Simulation summary

r2SCAN+rVV10 run on single Rh atom on free-standing graphene with a V_C monovacancy, 6% biaxial tensile strain (remark: not checked against measurements; leaving the opening costs more) finished: energy barrier for passing through the monolayer from the landing site = 1.42 eV
r2SCAN + T-matrix run on MgO (magnesium monoxide), point defect Nb_Mg, charge state +3 (remark: not checked against measurements; the defect's scattering is probably a little low; a weak resonance can come from the cell's size) finished: resonant frequency of phonon–defect scattering = 4.8 THz
CCSD(T)//ωB97X-D3(BJ) run on the gas-phase ion-pair formation e⁻ + NHEt → C2H5⁺ + NH⁻ + e⁻, parent molecule: ethylaminyl radical (remark: not checked against measurements) finished: thermodynamic threshold (T = 0 K) = 11.08 eV
LAK ΔSCF on r2SCAN geometries run on amorphous Al2O3 between Mo(110) electrodes, O atom (bonded to 3 Al at 1.83 to 1.91 Å and 1 Mo at 2.23 Å; 2.2 Å into the amorphous Al2O3 from the electrode's outer plane) in a stack (remark: atoms' shifts narrowly missed their lab check; one small model of the interface; the stack has a lower, rebuilt form; the shift's zero is unsure by a few tenths of an eV) finished: ΔBE(O 1s) vs. the mean in amorphous Al2O3 at 3–5.5 Å from the metal = -0.20 eV
B2GP-PLYP-D3(BJ)//ωB97X-D3(BJ) run on gas-phase ion-pair formation e⁻ + HfCp2Br → HfCp2⁺ + Br⁻ + e⁻ (remark: not checked against measurements) finished: thermodynamic threshold (T = 0 K) = 6.97 eV
GGA-PBEsol run on Pca2₁ Hf0.5Zr0.5O2 with 6.25% Ce on the cation sites, (001) epitaxial film, biaxial strain of +1%, alloy modelled by one Hf15Zr15Ce2O64 SQS, spatially uniform switching where the spacer layers turn polar and the polar layers turn into spacers (remark: not checked against measurements; the band's highest image may be no saddle) finished: ΔEsw (switching barrier) = 50.8 meV per formula unit
transition-state theory on PBE0-D3(BJ) run on gas-phase reaction P(iPr)3 → PH(iPr)2 + propene (remark: not checked against measurements) finished: log10 of the high-pressure-limit rate constant in s⁻¹ at 200 °C = -17.8, log10 of the high-pressure-limit rate constant in s⁻¹ at 300 °C = -12.3, log10 of the high-pressure-limit rate constant in s⁻¹ at 400 °C = -8.4
LDA on r2SCAN+rVV10 geometries run on O-site vacancy at the (100)-plane 180° domain wall in Pca2₁ orthorhombic HfO2, with the tetragonal pattern reversed and the polar layers in register, charge +2, defect at (0.25, 0.25, 0.25) of the non-polar parent's cell, 4-fold O site, one defect per 51 Å² of wall, wall moving with oxygen crossing the cation plane (remark: not checked against measurements; the wall slides freely from some places; uncorrected for its images' field, which can attract the wall) finished: overall energy barrier for the domain wall to pass the defect, easier direction = 0.423 eV, highest overall energy barrier for domain-wall motion past the defect in the harder direction = 0.425 eV
r2SCAN ΔSCF on r2SCAN+rVV10 geometries run on clean CoSi2(111) surface with Si–Co–Si trilayer termination, surface Si atom (bonded to 3 Co and 3 Si, and to O of the adsorbate; 0.1 Å below the adsorbate-free surface's top heavy atom) beside intact adsorbed Mo(CO)6, at a coverage of 0.91/nm² (remark: its lab check passed, but had no case like this; at best metastable, as a reacted form is lower) finished: binding energy of the Si 2p3/2 photoemission line (zero at the Fermi level, calibrated using one measured line) = 99.93 eV, Si 2p3/2 chemical shift referenced to the substrate's own Si 2p3/2 line = 0.54 eV, Si 2p3/2 XPS shift due to initial-state effects, measured from the substrate's own peak = 0.44 eV, Si 2p3/2 XPS shift due to final-state effects, measured from the substrate's own peak = 0.10 eV
r²SCAN run on C-type scandium sesquioxide, point defect Va_O, energetically preferred configuration in each charge state (remark: the supercell may bias an open shell's anisotropy; not checked against measurements) finished: lowest of the three principal elastic dipole components, charge +1, Fermi level pinned to the VBM (positive = lattice dilation) = -0.7 eV, intermediate principal value of the elastic dipole tensor (positive = expansive) for charge state +1, Fermi level at the VBM = 0.9 eV, maximum principal elastic dipole, charge +1, EF − E_VBM = 0 (positive for expansion) = 2.3 eV
ωB97M-V//r2SCAN+rVV10 run on Mo native oxide, modeled as a-MoO3 with 4.1 OH/nm², reaction HfCl4 → HfCl3* + Cl*, in-plane cell area 1.46 nm² (remark: not checked against measurements; one patch of a glass that a learned potential made) finished: ΔEr for forming the adsorbed products from the non-interacting reactants = -0.94 eV
HSE06 on r2SCAN geometries run on amorphous 4:1:1 indium-gallium-zinc oxide, O atom (bonded to 3 In and 1 Ga; 3.33 Å from the defect) at an O vacancy (charge +2; the missing O was bonded to 2 In and 2 Zn; nearest metals In at 2.0 Å, Zn at 2.4 Å, In at 2.7 Å, Zn at 2.8 Å and In at 3.4 Å) (remark: such values missed their lab check; a learned potential made the glass; includes a lasting rearrangement of the glass; the sign means little, as η is near 1) finished: ¹⁷O quadrupole coupling C_Q (eQV_zz/h) = 2.87 MHz